First-principles data

amorphous phase of In-Ga-Zn-O with 1:3:2 cation stoichiometry, O atom (bonded to 2 Ga and 1 Zn; 2.83 Å from the defect) at interstitial H (charge -1; as H on metal; nearest metals Ga at 1.6 Å, Ga at 2.4 Å, Zn at 2.4 Å, Ga at 2.8 Å and Zn at 2.9 Å) / LAK on r2SCAN geometries (remark: such values missed their lab check; a learned potential made the glass; usually not the lowest form at this charge; includes a lasting rearrangement of the glass) / quadrupole coupling C_Q of ¹⁷O: 4.06 MHz
amorphous phase of In-Ga-Zn-O with 2:1:1 cation stoichiometry, O atom (bonded to 1 In and 2 Ga; 2.93 Å from the defect) at an O vacancy (charge +2; the missing O was bonded to 2 In and 2 Zn; nearest metals Zn at 2.2 Å, Zn at 2.4 Å, In at 2.5 Å, In at 2.7 Å and Ga at 2.9 Å) / LAK on r2SCAN geometries (remark: such values missed their lab check; a learned potential made the glass; includes a lasting rearrangement of the glass; the sign means little, as η is near 1) / quadrupole coupling C_Q of ¹⁷O: 4.53 MHz
amorphous phase of In-Ga-Zn-O with 4:1:1 cation stoichiometry, O atom (bonded to 4 In at 2.10 to 2.29 Å), pristine structure from quench run 4 / r2SCAN with semicore states (remark: such values missed their lab check; a learned potential made the glass; the sign means little, as η is near 1) / quadrupole coupling C_Q of ¹⁷O: -1.96 MHz
glassy InGaZnO4, O atom (bonded to 3 In and 1 Zn; 2.71 Å from the defect) at an O vacancy (charge 0; the missing O was bonded to 3 In and 1 Zn; nearest metals In at 1.7 Å, Zn at 1.7 Å, In at 2.3 Å, In at 2.6 Å and Ga at 3.6 Å) / HSE06 on r2SCAN geometries (remark: such values missed their lab check; a learned potential made the glass) / quadrupole coupling C_Q of ¹⁷O: 2.88 MHz